Simulation summary

Compound	Space group	Case	Method	Remark	Formation enthalpy [eV per atom]
SnGeBi4Te8	-	freestanding sheet	DFT-PBEsol	doubtful: it includes the strain energy of another functional's geometry	-0.2
Zr3Ge3N8	R3	-	vdW-DF-C09	doubtful: it relaxed to a cell whose proportions differ from the given one's by over 8%	-0.9
TiNbC2	R-3m	-	MACE-MPA-0 (machine-learned potential)	-	-0.7
CsRbPb2Cl6	P4/mmm	-	PET-OMat-S (machine-learned potential)	-	-1.7